First-principles data

Within LAK on r2SCAN geometries, an O atom (bonded to 2 In and 2 Zn; 3.16 Å from the defect) at an O vacancy holding one H (charge +1; as H on metal; the missing O was bonded to 1 In, 1 Ga and 1 Zn; nearest metals Ga at 1.6 Å, In at 2.1 Å, Zn at 2.4 Å, Zn at 3.2 Å and Zn at 3.3 Å) in amorphous InGaZnO_x (In/Ga/Zn molar ratio 1/1/2) (remark: such values missed their lab check; a learned potential made the glass) is found to have a nuclear quadrupole coupling constant C_Q of ¹⁷O of 2.17 MHz.
The Si(Hf)-O(i) associate in ferroelectric orthorhombic hafnia (in its lowest form at each charge) was studied in DFT-HSE06 (remark: not checked against measurements), where its relaxation volume for q = -2, E_F at the VBM equals 8.6 Å^3, its ΔV_rel (q = -2, E_F = E_C) equals 5.8 Å^3, its strain derivative of the defect formation energy, dE_f/dε, for biaxial tension in the (001) plane, q = -2, E_F at the VBM equals -21 meV/% and its strain derivative of the defect formation energy under uniaxial tension along [100], charge state -2, Fermi level at the VBM equals -16 meV/%.
One impact of a neutral 25 eV He atom on bare W(100) surface (incident along the normal, on a line that passes 0.70 Å from W at the top and 1.64 Å from W 1.5 Å below the top, slab at 0 K, depths below the host's highest atom, negative above it) was studied in r2SCAN molecular dynamics (remark: one trajectory, not a mean), where its instantaneous depth of the bombarding particle 10.8 fs into the trajectory equals -0.55 Å, its instantaneous depth of the bombarding particle 12.8 fs into the trajectory equals -0.49 Å, its instantaneous depth of the bombarding particle 19 fs into the trajectory equals -0.53 Å, its instantaneous depth of the bombarding particle 25 fs into the trajectory equals -0.88 Å, its instantaneous depth of the bombarding particle 31.1 fs into the trajectory equals -1.82 Å and its instantaneous depth of the bombarding particle 36.9 fs into the trajectory equals -3.15 Å.
gaseous SiF3(NEt2) (name: (diethylamino)trifluorosilane) was studied in ωB97X-D3(BJ), where its q_Hirshfeld(Si) equals 0.59 e, its Hirshfeld partial charge on each fluorine atom equals -0.19 e and its q_Hirshfeld(NEt2) equals -0.01 e.
Within r2SCAN+rVV10, a C atom (in a molecule with no bond to the surface; bonded to 3 H and C) of intact adsorbed MeCHO on OH-terminated amorphous SiO2 (4.1 OH nm⁻²) (coverage 0.69 per nm²) (remark: one small patch, and a learned potential made the glass; the surface is metastable, as it has a lower form; at best metastable, as a reacted form is lower) is found to have a minimum C–H bond length of 1.09 Å, a maximum C–H bond length of 1.10 Å, a d(C–C) of 1.48 Å and a vertical offset Δz from the highest non-H atom of the pre-adsorption surface of -0.7 Å.
Al(CH3CH(CH2)CH3)3 adsorbed on Al/Co-terminated CoAl(110) was studied in r2SCAN+rVV10//rev-vdW-DF2 (remark: the same calculation in rev-vdW-DF2 missed its lab check on binding energies; some starts fell apart, so it may be short-lived; the slab's lower magnetic state isn't used), where its ΔG_ads (harmonic approximation, 200 °C, 10 Pa) equals -0.71 eV, its ΔG_ads (harmonic approximation, 300 °C, 10 Pa) equals -0.40 eV and its ΔG_ads (harmonic approximation, 400 °C, 10 Pa) equals -0.09 eV.
Within r2SCAN+rVV10, a free-standing (110) film of 4 cation layers cut from tetragonal (P42/nmc) Hf0.5Zr0.5O2 (indexed on a 3.6 × 3.6 × 5.2 Å cell, Hf and Zr in alternate planes, bare, held to its symmetry) (remark: not checked against measurements) is found to have a total energy of the corresponding bulk phase relative to the bulk m-phase (P21/c) of 94.9 meV per cation.
the RuAl grain boundary (CsCl prototype, asymmetric tilt, rotation axis [110], rotation angle 55.9°, GB planes (-1 1 11)/(-7 7 5)) was studied in DFT-PBEsol (remark: not checked against measurements), where its grain boundary energy per unit area equals 1.69 J/m2.
Within rev-vdW-DF2, the reaction MoCp(CO)2(NO)* → MoCp(CO)(NO)* + CO* on Mo(110) precovered with 1.1 (Cp) per nm² (1.75 nm² cell) (remark: the barrier may be too high, as the path starts above the reactants' lowest state) is found to have a d_TS(Mo-C), breaking bond of 2.58 Å, a magnitude of the imaginary vibrational wavenumber at the saddle point, slab kept rigid of 66 cm-1, a net Bader charge of the adsorbate at the transition state of -2.73 e and a zero-point energy correction to the forward activation energy of -0.02 eV.
IrCl3 + NH3 → IrH(NH2)Cl3 (gas phase, oxidative addition) was studied in ωB97M-V//ωB97X-D3(BJ) (remark: this method missed its lab check on activation energies; spin-contaminated; strong spin-orbit coupling is left out), where its enthalpy of activation at 298 K (singlet pathway, from separated reactants) equals 13.2 kJ mol⁻¹.
AlN (space group P63mc) (wurtzite structure, in shear on (11-22) along [11-2-3], other stresses relaxed) was studied in DFT-r2SCAN, where its stored elastic energy under 15.8% shear deformation equals 94.1 meV atom⁻¹ and its stored elastic energy under 17.5% shear deformation equals 109.7 meV atom⁻¹.
Within HSE06 on r2SCAN geometries, an O atom (bonded to 1 In and 3 Zn; 3.99 Å from the defect) at an O vacancy holding one H (charge -1; as H on metal; the missing O was bonded to 4 Zn; nearest metals Zn at 1.8 Å, Zn at 1.9 Å, Zn at 2.2 Å, Zn at 2.8 Å and Zn at 3.4 Å) in amorphous In-Zn oxide (In:Zn = 1:5) (remark: such values missed their lab check; a learned potential made the glass; it may ionize in a larger cell; metals trap two of the electrons, and in HSE06 such forms are almost never as stable as charge +1; the sign means little, as η is near 1) is found to have a nuclear quadrupole coupling constant C_Q of ¹⁷O of 2.52 MHz.
Within RPBE//rev-vdW-DF2, the reaction of Al(N(CH3)2)3* with TaBr5* to form Al(N(CH3)2)3Br* and TaBr4* on Al-terminated Al3Ta(110) is found to have an activation energy relative to the separately adsorbed reactants of 1.19 eV.
The C(O) defect in bixbyite indium(III) oxide (space group Ia-3, #206) (charge +2) was studied in DFT-r2SCAN (remark: such values missed their lab check), where its initial-state O 1s core-level shift ΔE_B with respect to the perfect crystal for the atom at 1.7 Å from the defect centre equals 2.99 eV, its initial-state O 1s core-level shift ΔE_B with respect to the perfect crystal for the atom at 2.4 Å from the defect centre equals 2.87 eV, its initial-state O 1s core-level shift ΔE_B with respect to the perfect crystal for the atom at 2.6 Å from the defect centre equals 1.07 eV, its initial-state O 1s core-level shift ΔE_B with respect to the perfect crystal for the atom at 2.8 Å from the defect centre equals 1.11 eV, its initial-state O 1s core-level shift ΔE_B with respect to the perfect crystal for the atom at 3.0 Å from the defect centre equals 0.59 eV and its initial-state O 1s core-level shift ΔE_B with respect to the perfect crystal for the atom at 3.1 Å from the defect centre equals 0.57 eV.
Within HSE06 on r2SCAN geometries, an O atom (of a hydroxyl; neighbours Ga at 1.89 Å (which has 4 O), In at 2.16 Å (6 O); H at 1.010 Å; 1.01 Å from the defect) at interstitial H (charge -1; as a hydroxyl; nearest metals Ga at 2.4 Å, Ga at 2.5 Å, In at 2.6 Å, Zn at 3.0 Å and In at 3.1 Å) in amorphous InGaZnO_x (In/Ga/Zn molar ratio 5/1/3) (remark: such values missed their lab check; a learned potential made the glass; it may ionize in a larger cell; metals trap two of the electrons, and in HSE06 such forms are almost never as stable as charge +1; includes a lasting rearrangement of the glass; the sign means little, as η is near 1) is found to have a nuclear quadrupole coupling constant C_Q of ¹⁷O of 5.18 MHz and a quadrupolar asymmetry of 0.76.
The C(i) defect in InN (indium nitride) was studied in r2SCAN with HSE06 band edges (remark: a further charge may be stable; a lower state may be missing; this method missed its lab check), where its highest stable defect charge state equals 4 e and its lowest stable defect charge state equals 0.00 e.